According to GFN1-xTB (tight binding), rock-salt AgCl in Fm-3m (-0.5% biaxial strain in the (001) plane) (remark: doubtful) has a hole mass (harmonic mean over directions) of 0.951 m_e.

According to r2SCAN, pyrophanite (MnTiO₃) in R-3 (-4.5% biaxial strain in (0001), no Poisson relaxation) has a hole mass (harmonic mean over directions) of 2.004 m_e, a largest spin moment on one atom of 4.325 μB, an energy relative to the unstrained cell of 70.84 meV/atom and a mean in-plane stress, positive in tension of -25.20 GPa. Experiment gives unstrained MnTiO3 (trigonal, R-3) an ordered moment of 4.55 μB (for Mn, 4.2 K).